- a-In–Ga–Zn–O with cation ratio In:Ga:Zn = 3:2:1, O atom (bonded to 1 In and 2 Ga; 3.91 Å from the defect) at interstitial H (charge +1; as a hydroxyl; nearest metals Ga at 2.4 Å, Zn at 2.4 Å, Zn at 2.6 Å, In at 2.6 Å and In at 2.7 Å): HSE06 on r²SCAN geometries (remark: such values missed their lab check; a learned potential made the glass) NQCC C_Q for ¹⁷O 4.74 MHz
- a-In–Ga–Zn–O with cation ratio In:Ga:Zn = 2:1:2, O atom (bonded to 1 Ga and 2 Zn; 3.16 Å from the defect) at an O vacancy holding one H (charge +1; as H on metal; the missing O was bonded to 2 In and 1 Zn; nearest metals In at 2.0 Å, Zn at 2.1 Å, In at 2.1 Å, Zn at 2.9 Å and Ga at 3.6 Å): DFT (r2SCAN) (remark: such values missed their lab check; a learned potential made the glass) NQCC C_Q for ¹⁷O 4.23 MHz, electric field gradient asymmetry parameter 0.40
- a-Ga-Zn-O (cation ratio Ga:Zn = 1:1), O atom (bonded to 3 Ga and 1 Zn at 1.90 to 2.33 Å), defect-free, quenched sample 8: DFT (r2SCAN) (remark: such values missed their lab check; a learned potential made the glass) NQCC C_Q for ¹⁷O -2.93 MHz, electric field gradient asymmetry parameter 0.65
- a-In-Ga-O (cation ratio In:Ga = 1:2), O atom (bonded to 3 Ga; 3.43 Å from the defect) at an O vacancy holding one H (charge -1; as H on metal; the missing O was bonded to 1 In and 3 Ga; nearest metals Ga at 1.7 Å, Ga at 1.9 Å, Ga at 2.2 Å, In at 2.5 Å and Ga at 3.4 Å): HSE06 on r²SCAN geometries (remark: such values missed their lab check; a learned potential made the glass; it may ionize in a larger cell; metals trap two of the electrons, and in HSE06 such forms are almost never as stable as charge +1) NQCC C_Q for ¹⁷O 4.27 MHz